DFT results

formula, space group, system, method, remark, result
Ti3WRu4, R-3m, "neutral Ru vacancy (next to 7 Ti and 1 W), 32-atom cell", HSE06, -, electronic DOS in a window of about ±0.4 eV centered on the Fermi energy 0.437 states/eV per atom
Nb3Mo4, R-3, "W substituting for Nb, 1 in 12", HSE06, -, electronic DOS in a window of about ±0.4 eV centered on the Fermi energy 0.465 states/eV per atom
Ba2FeWO6 double perovskite, "Fm-3m, cubic", "Ag-for-Fe substitution (Ag_Fe), 1 in 4", PBEsol, -, electronic DOS in a window of about ±0.4 eV centered on the Fermi energy 0.262 states/eV per atom; degree of spin polarisation around EF -83.62 %; total spin moment ms of the cell 12.84 μB; maximum local spin moment 3.671 μB
Nb3Ir, "Pm-3n, cubic", -, vdW-DF3-opt2, -, electronic DOS in a window of about ±0.4 eV centered on the Fermi energy 0.800 states/eV per atom
Mo2C (dimolybdenum carbide), "P-31m, trigonal", "Pb-for-Mo substitution (Pb_Mo), 1 in 18", r2SCAN+rVV10, -, electronic DOS in a window of about ±0.4 eV centered on the Fermi energy 0.567 states/eV per atom
HfZr4CN4, I4mm, -, OFR2, doubtful, electronic DOS in a window of about ±0.4 eV centered on the Fermi energy 0.286 states/eV per atom
SrAu11Cu, P-1, "neutral Au vacancy (next to 8 Au and 2 Cu), 26-atom cell", PBEsol, -, electronic DOS in a window of about ±0.4 eV centered on the Fermi energy 0.283 states/eV per atom
LaAg3Al, "I4mm, tetragonal", -, r2SCAN+SOC, -, electronic DOS in a window of about ±0.4 eV centered on the Fermi energy 0.683 states/eV per atom